Crystal	Space group	System	Theory	Remark	Result
Pd₂TaP₂	P3̄m1	-	r²SCAN+rVV10	-	density of states N(E) averaged over approximately EF ± 0.2 eV 0.450 states/eV per atom
In₂C	P6₃/mmc	-	WC	-	density of states N(E) averaged over approximately EF ± 0.2 eV 0.111 states/eV per atom
FeZr₂Ge	P2₁/m	-	r²SCAN+rVV10	-	density of states N(E) averaged over approximately EF ± 0.2 eV 0.621 states/eV per atom
Al₂Pd	Fm3̄m	-	r²SCAN+SOC	-	density of states N(E) averaged over approximately EF ± 0.2 eV 0.367 states/eV per atom; avg. Fermi velocity vF 11.04 10⁵ m/s
Al₂MnCr₃	P4mm	on the lattice of Cr3MnGa2	rSCAN	-	density of states N(E) averaged over approximately EF ± 0.2 eV 0.644 states/eV per atom
AlNb₂TiC₃	R3m	-	OFR2	-	density of states N(E) averaged over approximately EF ± 0.2 eV 0.639 states/eV per atom
CaSn4	I4/mmm	-	PBEsol	-	density of states N(E) averaged over approximately EF ± 0.2 eV 0.576 states/eV per atom; orientationally averaged unscreened plasma frequency 5.041 eV; ωp (basal plane) 4.324 eV; c-axis Drude plasma frequency 6.231 eV; direction-averaged ρλ 14.69 10⁻¹⁶ Ω m²; product of resistivity and electron mean free path in the ab plane 18.18 10⁻¹⁶ Ω m²
AlGa₃Ca	I4mm	on the lattice of BaGa3Al	r²SCAN+rVV10+SOC	-	density of states N(E) averaged over approximately EF ± 0.2 eV 0.255 states/eV per atom
LiIrNb	P6̄2m	on the lattice of NbIrZn	MS2	doubtful	density of states N(E) averaged over approximately EF ± 0.2 eV 0.804 states/eV per atom
NiPd₄	I4/mmm	+1% uniaxial strain along [110]	PBEsol	-	density of states N(E) averaged over approximately EF ± 0.2 eV 1.634 states/eV per atom; near-EF spin polarization -40.61 %; highest spin magnetic moment among all atomic sites 0.918 μB; energy difference ΔE with respect to the unstrained lattice 0.595 meV/atom; uniaxial stress (tension positive) 1.279 GPa
CoSc₂	I4/mcm	on the lattice of Nb2Co	HSE06	-	density of states N(E) averaged over approximately EF ± 0.2 eV 0.664 states/eV per atom
InPd₂Au	P4/mmm	-	PBEsol	-	density of states N(E) averaged over approximately EF ± 0.2 eV 0.178 states/eV per atom; avg. Fermi velocity vF 6.397 10⁵ m/s; GH 63.00 GPa; Young's modulus (Voigt–Reuss–Hill average) 168.0 GPa; single-crystal elastic constant C11 232.4 GPa; single-crystal elastic constant C12 123.2 GPa
VGeP	P4/nmm	-	N12	-	density of states N(E) averaged over approximately EF ± 0.2 eV 0.281 states/eV per atom
CaCu4As2	R-3m	+2.25% shear strain between [0001] and [1-100]	PBEsol	-	density of states N(E) averaged over approximately EF ± 0.2 eV 0.221 states/eV per atom; energy difference ΔE with respect to the unstrained lattice 0.653 meV/atom; shear stress σs 0.584 GPa
TaMgN₂	I4₁/amd	-	LDA (VWN)	-	density of states N(E) averaged over approximately EF ± 0.2 eV 0.217 states/eV per atom
GaPd₂Si	P4/mmm	-	MS2	-	density of states N(E) averaged over approximately EF ± 0.2 eV 0.302 states/eV per atom; avg. Fermi velocity vF 8.273 10⁵ m/s
Sr2RuCuSi2	P-4m2	-	r²SCAN+rVV10	-	density of states N(E) averaged over approximately EF ± 0.2 eV 0.493 states/eV per atom
Co₃HoB₂	P6/mmm	+3% uniaxial strain along [11-20], other dimensions held	HSE06	doubtful	density of states N(E) averaged over approximately EF ± 0.2 eV 0.179 states/eV per atom; near-EF spin polarization 9.44 %
CaZrIr2Al	I-4m2	-	PBEsol	-	density of states N(E) averaged over approximately EF ± 0.2 eV 0.502 states/eV per atom; GH 34.30 GPa; Young's modulus (Voigt–Reuss–Hill average) 94.46 GPa; single-crystal elastic constant C11 149.2 GPa; single-crystal elastic constant C12 107.6 GPa; single-crystal elastic constant C13 109.4 GPa
TaHfNbC₃	Imm2	-	PBEsol	-	density of states N(E) averaged over approximately EF ± 0.2 eV 0.294 states/eV per atom; GH 221.1 GPa; Young's modulus (Voigt–Reuss–Hill average) 534.1 GPa; orientationally averaged unscreened plasma frequency 6.296 eV; direction-averaged ρλ 9.765 10⁻¹⁶ Ω m²; Poisson's ratio νH in the Hill approximation 0.208
NbPdZn2	P4/mmm	-	PBEsol	doubtful: it relaxed to a cell whose proportions differ from the given one's by over 8%	density of states N(E) averaged over approximately EF ± 0.2 eV 0.401 states/eV per atom; avg. Fermi velocity vF 4.986 10⁵ m/s; GH 52.43 GPa; Young's modulus (Voigt–Reuss–Hill average) 142.0 GPa; single-crystal elastic constant C11 243.4 GPa; single-crystal elastic constant C12 100.2 GPa
Cu₂GeTe₃ (copper germanium telluride)	Imm2	-0.75% uniaxial strain along [001]	optB86b-vdW	-	density of states N(E) averaged over approximately EF ± 0.2 eV 0.182 states/eV per atom
AgPdY₂	P4/mmm	-	optPBE-vdW	-	density of states N(E) averaged over approximately EF ± 0.2 eV 0.804 states/eV per atom; GH 29.07 GPa; Young's modulus (Voigt–Reuss–Hill average) 77.48 GPa; single-crystal elastic constant C11 117.8 GPa; single-crystal elastic constant C12 57.09 GPa; single-crystal elastic constant C13 60.47 GPa
MoTaN₂	Pmn2₁	-	r²SCAN	-	density of states N(E) averaged over approximately EF ± 0.2 eV 0.502 states/eV per atom